An O atom (in C4H13N2O3Si; bonded to 2 O) of the adsorbed product of the step O-SiH(NMe2)2* + O3 → O-Si(NMe2)2(OOOH)* (earlier: SiH(NMe2)3 binds at O-H and loses NMe2 as HNMe2) on α-cristobalite SiO<sub>2</sub>(101) slab with single (Q3) silanols at a coverage of 4.9 nm⁻² (adsorbed at a surface density of 0.61 × 10¹⁴ per cm²) was studied in r2SCAN ΔSCF on r2SCAN+rVV10 geometries (remark: not checked against measurements; the product may have lower forms), where its initial-state part of the O 1s shift (relative to O bonded to 2 O in gaseous O3) equals -4.27 eV.

Within r2SCAN ΔSCF on r2SCAN+rVV10 geometries, a surface O atom (bonded to H and 3 La; 0.3 Å below the adsorbate-free surface's top heavy atom; one of 2 alike) beside reacted SiCl4 (split into Cl3Si (on O) and Cl (on La)) on hydroxylated hexagonal La<sub>2</sub>O<sub>3</sub>(0001) (10.0 OH/nm²) (adsorbed at a surface density of 0.83 × 10¹⁴ per cm²) (remark: its lab check passed, but had no case like this; one of several forms of this termination; the surface is metastable, as it has a lower form; the substrate's O line converged slowly; other products may be lower) is found to have an O 1s initial-state shift vs. the substrate line of 0.71 eV.